Within transition-state theory on r2SCAN+rVV10, the etch step (*O)SiF3 + NH3(g) → *OH + SiF3(NH2)(g) (NH3 breaking the last Si-O back bond; once the site has reacted with 2 HF) on α-cristobalite SiO₂(101) at a single-silanol coverage of 4.9 groups/nm² (cell area 1.63 nm²) (remark: this method missed its lab check on barriers; a higher saddle may lie on the way; a lower path may exist) is found to have a log₁₀ of the barrier-crossing rate (s⁻¹ per free site) from the gas phase at 250 °C and 1 Torr of -5.1, a log₁₀ of the barrier-crossing rate (s⁻¹ per free site) from the gas phase at 600 °C and 1 Torr of -2.4, a log10(k/s⁻¹) for barrier crossing from the adsorbed state at 25 °C of -12.8, a log10(k/s⁻¹) for barrier crossing from the adsorbed state at 250 °C of -1.6 and a log10(k/s⁻¹) for barrier crossing from the adsorbed state at 600 °C of 4.4.
Within transition-state theory on r2SCAN+rVV10, the etch step (*Si)3SiCl + Cl2(g) → (*Si)2SiCl2 + *SiCl (Cl2 breaking the Si-Si back bond) on Si(111), with one H on each top Si atom (1.15 nm² cell) (remark: this method missed its lab check on barriers; a lower path may exist) is found to have a log10 r (r in s⁻¹ per free site) from the gas phase at 1 Torr, 25 °C of -11.5, a log10 r (r in s⁻¹ per free site) from the gas phase at 1 Torr, 250 °C of -5.5, a log10 r (r in s⁻¹ per free site) from the gas phase at 1 Torr, 600 °C of -2.2, a log10(k/s⁻¹) from the adsorbed state at 25 °C of -5.0 and a log10(k/s⁻¹) from the adsorbed state at 250 °C of 2.3.